Calculations on Nb₇HfK₈O₂₄ (space group R3m) with r2SCAN yield a cell volume per atom of 13.1 Å^3/atom.
With r2SCAN+rVV10, we obtain for the (032) surface of InAl2Sb3 (space group C222) an IP of 4.98 eV.
With r2SCAN+rVV10, against HSE06's band edges, we obtain for interstitial H in Ag3TaTe4 (space group P-43m) a defect donor level below the conduction band edge of 1.45 eV, an EA − EV of 0.71 eV, a deepest defect transition level, from the nearer of the VBM and CBM of 0.71 eV and a defect formation energy of interstitial hydrogen in the +1 charge state for EF at the top of the valence band of 1.47 eV.
With r2SCAN+rVV10, we obtain for PaCo2 (space group P-3m1) a ΔEf of 0.04 eV per atom.
Calculations on Ir₅Co₄ (space group Immm) with r2SCAN yield a ρ_calc of 17.15 g/cm3, an energy above the convex hull of competing phases of 71 meV/atom, a cohesive energy of 5.99 eV per atom and a N(EF) of 1.04 per eV per atom.
Calculations on the (041) surface of SrCoAl4 (space group Cmcm) (no spin) with r2SCAN (remark: perhaps lowered by a distortion) yield a surface formation energy of 0.97 J/m2.
Calculations on Li4Ca2FeSiO8 (space group P-42m) with r2SCAN+U (remark: the magnetic order is undecided) yield a net spin moment of 0.25 Bohr magnetons per atom.
Calculations on SnFe₂ (space group R3̄m) with r2SCAN yield a largest site-resolved magnetic moment of 2.75 Bohr magnetons, a saturation magnetization of 1.29 T, a Fermi-level spin polarization magnitude of 8 % and an energy change from FM to the most stable non-FM ordering of 7 meV per magnetic atom.